Calculated properties

## fluorine substituting for oxygen in amorphous indium gallium zinc oxide (In:Ga:Zn = 4:1:1), at an O site with original bond lengths of 1.85 and 1.87 Å (Ga–O) and 2.13 Å (In–O)
HSE06 (relaxed in HSE06) results
remark: a learned potential made the glass; not checked against measurements; one site in one model
Fermi level, counted upwards from the conduction band minimum, at which the ion takes two electrons and parts into a neutral O vacancy and a distant ion (charge +1): 0.83 eV

## a-In-Ga-Zn-O (In:Ga:Zn = 1:1:4) containing an H_i defect, mean across sites
DD-PBE0 + transition-state theory with r2SCAN prefactors results
remark: a learned potential made the glass; not checked against measurements
lg(k/s⁻¹) of the lowest-barrier H⁺ hop to a different O at 250 °C, charge state +1: 7.4

## a shorted capacitor of wurtzite Al0.86B0.14N (0001) between Ti-ended TiN(111) electrodes, 8 cation planes thick, ordered alloy with zigzag chains of the rarer cation, rock-salt TiN strained to fit the film, single domain, at the interface that the polarization points toward
r2SCAN+rVV10 results
remark: not checked against measurements; an interface reacted; the film reconstructed here
2D density of N(film)···Ti(electrode) close contacts: 5.4 per nm²
minimum distance between N in the film and Ti in the electrode: 2.09 Å
mean contact distance between the film's nitrogen and the electrode's titanium atoms: 2.14 Å
2D density of Al(film)···Ti(electrode) close contacts: 25.1 per nm²
minimum distance between Al in the film and Ti in the electrode: 2.72 Å
mean contact distance between the film's aluminum and the electrode's titanium atoms: 2.97 Å

## a-InZnO (In:Zn = 1:3), O atom (bonded to 4 Zn; 3.23 Å from the defect) at an O vacancy (charge 0; the missing O was bonded to 1 In and 3 Zn; nearest metals In at 1.7 Å, Zn at 1.8 Å, Zn at 2.1 Å, Zn at 2.5 Å and In at 3.3 Å)
LAK on r2SCAN geometries results
remark: such values missed their lab check; a learned potential made the glass; it may ionize in a larger cell
¹⁷O QCC (C_Q): 2.25 MHz

## cubic Co (cobalt) (Fm-3m, no. 225), (301)-oriented surface, vicinal to (100), no surface reconstruction
r2SCAN+rVV10 on rescaled PBEsol geometries results
remark: not checked against measurements
work function Φ: 4.34 eV
measured: Co (fcc, Fm-3m): work function 5 eV

## low-density amorphous InGaZnO4 (5.53 g/cm³), In atom (neighbours O at 2.07, 2.13, 2.13, 2.14 and 2.20 Å; nearest metal In at 3.21 Å; 2.72 Å from the defect) at an O vacancy with one H 2.6 Å away (charge 0; as H on metal; the missing O was bonded to 4 In; the metals nearest to the vacant site are In at 2.1 Å, In at 2.2 Å, In at 2.6 Å, In at 2.7 Å and Ga at 3.6 Å)
HSE06 on r2SCAN geometries results
remark: a learned potential made the glass; this form is never the stable one in HSE06
s-like net spin within the atom's PAW radius: -0.001 electrons
p-orbital spin population in the atom's PAW sphere: -0.001 electrons
d-projected spin population within the atomic PAW sphere: 0.000 electrons

## EtOH adsorbed on bare β-Si3N4(10-10), not dissociated, surface concentration 0.76E14 cm-2
r2SCAN+rVV10 results
remark: not checked against measurements; a bond of the surface opens
E_ad (negative values indicate attraction to the surface): -2.09 eV

## a-InGaO (In:Ga = 3:1), O atom (bonded to 4 In; 3.46 Å from the defect) at an O vacancy (charge +2; the missing O was bonded to 2 In and 2 Ga; nearest metals Ga at 2.0 Å, Ga at 2.1 Å, In at 2.6 Å, In at 2.7 Å and In at 3.6 Å)
HSE06 on r2SCAN geometries results
remark: such values missed their lab check; a learned potential made the glass
¹⁷O QCC (C_Q): -1.68 MHz